RuSr2BaO6 (P2_1, #4) by r2SCAN -> density 5.61 g/cm³, energy above competing phases 20 meV/atom, cohesive energy 5.23 eV/atom
VFeF8 (P2_1, #4) by r²SCAN+rVV10 -> net magnetic moment 0.00 μB per atom
VCrO3F (Amm2, #38), transition: Curie by PBE+U fit to orders, Monte Carlo -> Curie temperature by the fit to orders 186 K
BeOs2Ti6 (I4/mmm, #139) by r²SCAN+rVV10 -> density 8.34 g/cm³, energy above competing phases 75 meV/atom, cohesive energy 5.97 eV/atom, states at Fermi level 0.94 per eV per atom
AgF2 (I4/mcm, #140) by r2SCAN -> net magnetic moment 0.00 μB per atom
PtCoS2Br2 (R-3m, #166) by r²SCAN+rVV10 -> formation energy -0.52 eV per atom
TaFeCl2F6 (P4/m, #83) by r²SCAN+U -> formation energy -2.64 eV per atom
ilmenite-type KSbO3 by optB86b-vdW -> formation energy -1.73 eV per atom